Calculations on a jump of oxygen across the O-Si(IV)-O unit at site 38 (Si-O-Si angles of 127° and 138°) in model C of amorphous SiO2 with PET-MAD (a learned potential) yield a ΔE of the hop of 0.326 eV and a migration barrier height ΔE_m of 1.35 eV.